First-principles data

We ran r2SCAN on HfVP (No. 62) and found that its shear modulus is 122 GPa, its Young modulus is 303 GPa, its Poisson's ratio ν is 0.24, its density is 9.71 g/cm^3, its incompressibility K is 195 GPa and its universal elastic anisotropy (AU) is 0.39.
When CsSrBr2Cl (No. 123) is calculated with r2SCAN+rVV10, the ΔEf is -2.4 eV per atom.
We ran r2SCAN on Ti3Pd2Pt (No. 123) and found that its shear modulus is 73.2 GPa, its Young modulus is 193 GPa, its Poisson's ratio ν is 0.32, its density is 9.90 g/cm^3, its incompressibility K is 178 GPa and its universal elastic anisotropy (AU) is 1.0.
When KIn2Sn2Br7 (No. 44) is calculated with r2SCAN+rVV10 shifted to the HSE06 gap, the calculated onset–gap separation (E_onset − E_gap) is 0.00 eV, the absorption threshold for vertical transitions at α = 10 μm⁻¹ is 2.30 eV, the direct-transition absorption coefficient α(589 nm) is 5.3 per μm and the ideal PCE at 0.5 μm absorber thickness (direct transitions only) is 22.3 %.
When La3Si2O8Cl (No. 15) is calculated with HSE06, the calculated Eg^dir is 6.92 eV and the calculated band gap with SOC is 6.83 eV.
We ran r2SCAN with spin–orbit coupling on Tl2YNpO6 (Fm-3m) and found that its SOC-corrected r2SCAN band gap is 0.20 eV.
We ran r2SCAN+rVV10 on C10H14Cl2N10O (No. 13) and found that its oxygen electric field gradient (Vzz) is -11.6 ×10²¹ V/m², its asymmetry parameter η of the O EFG tensor is 0.94, its O quadrupolar coupling magnitude is 7.17 MHz, its maximum oxygen nuclear quadrupole resonance (NQR) frequency is 1.91 MHz, its chlorine electric field gradient (Vzz) is 3.83 ×10²¹ V/m² and its asymmetry parameter η of the Cl EFG tensor is 0.56.
When CuAg14In (No. 38) is calculated with r2SCAN, the calculated electronic band gap is 0.0 eV.